First-principles data

Q: What does r2SCAN give for SnGe$_{10}$C$_{3}$ [Imm2]?
A: The density of states within about 0.4 eV of the Fermi energy is 0.170 states/eV per atom.

Q: What does r2SCAN give for Sc$_{4}$C$_{2}$SbAs [P$\bar{6}$m2] (-0.5% biaxial strain in the (11-20) plane)?
A: The lattice parameter a is 3.420 Å, the lattice constant c is 13.52 Å, the ρ is 4.832 g/cm³, the average nearest-neighbor distance ⟨d$_{NN}$⟩ is 2.461 Å, the minimum first-shell distance around As is 2.777 Å and the d$_{max}$ from As to its first coordination shell is 2.789 Å.

Q: What does r2SCAN give for LaZnHfAs$_{3}$ [P2$_{1}$/m] (+2.4% uniaxial strain along [001], other dimensions held)?
A: The density of states within about 0.4 eV of the Fermi energy is 0.110 states/eV per atom, the strain energy is 4.711 meV per atom and the uniaxial stress (+ tensile, − compressive) is 2.706 GPa.

Q: What does SG4 give for SrLaZn$_{2}$Si$_{2}$ [P$\bar{3}$m1] (+1.5% biaxial strain in the (0001) plane)?
A: The volume per atom is 22.8 Å³/atom.

Task: estimate the HSE06 result for CuGaSe$_{2}$ [P4$_{2}$/m].
Answer: computed band-gap energy 3.17 eV
Measurements on CuGaSe2 (chalcopyrite, I-42d) find a band gap of 1.68 eV (300 K).

Q: What does r2SCAN give for Hf$_{3}$NbC$_{2}$N$_{2}$ [R3m]?
A: The volume per atom is 11.8 Å³/atom.

Q: What does PBEsol give for Nb$_{7}$Ni [Im$\bar{3}$m]?
A: The bulk modulus B is 187 GPa.

Task: estimate the r2SCAN result for BaOsSbO$_{6}$ [P312].
Answer: heat of formation -1.88 eV per atom